Calculated properties

Ni(O2)F (space group C2221) by r2SCAN+U -> Ni phonon band center 213 cm^-1, O phonon band center 464 cm^-1, F phonon band center 339 cm^-1
rhombohedral Ba2Mg(BO3)2 (space group R-3m) by DFT (r2SCAN) -> Ba phonon band center 111 cm^-1, Mg phonon band center 302 cm^-1, B phonon band center 889 cm^-1, O phonon band center 456 cm^-1
trigonal Sc2C (space group P-3m1) by DFT (r2SCAN) -> Sc phonon band center 224 cm^-1, C phonon band center 453 cm^-1
triclinic Ca2MnSbO6 (space group P-1) by r2SCAN+U -> Ca phonon band center 216 cm^-1, Mn phonon band center 276 cm^-1, Sb phonon band center 243 cm^-1, O phonon band center 421 cm^-1
hexagonal PrNiIn (space group P-62m) by DFT (r2SCAN) -> Pr phonon band center 96 cm^-1, Ni phonon band center 119 cm^-1, In phonon band center 109 cm^-1
trigonal BaCa2Sb2 (space group P-3m1) by r2SCAN+rVV10 -> Ba phonon band center 74 cm^-1, Ca phonon band center 164 cm^-1, Sb phonon band center 94 cm^-1
triclinic K2Mn(SO4)2·2H2O (space group P-1) by r2SCAN+U -> K phonon band center 124 cm^-1, Mn phonon band center 180 cm^-1, H phonon band center 1698 cm^-1, S phonon band center 677 cm^-1, O phonon band center 474 cm^-1
Ni3B (space group Pnma) by DFT (r2SCAN) -> Ni phonon band center 215 cm^-1, B phonon band center 506 cm^-1
hexagonal Nb5N6 (space group P6_3/mcm) by DFT (r2SCAN) -> Nb phonon band center 221 cm^-1, N phonon band center 533 cm^-1
rhombohedral Tl6TeO12 (space group R-3) by DFT (r2SCAN) -> average phonon frequency 295 cm^-1, Debye characteristic temperature from the first moment of the phonon spectrum 566 K, largest gap in the vibrational density of states (VDOS) 33 cm^-1, E_ZPE 54.8 meV atom⁻¹, isochoric specific heat capacity (298 K) 0.251 J g⁻¹ K⁻¹
brannerite-type CdV2O6 (space group C2/m) by DFT (r2SCAN) -> Cd phonon band center 123 cm^-1, V phonon band center 367 cm^-1, O phonon band center 440 cm^-1
tetragonal Ba4PdP2 (space group I-42d) by r2SCAN+rVV10 -> Ba phonon band center 77 cm^-1, Pd phonon band center 62 cm^-1, P phonon band center 178 cm^-1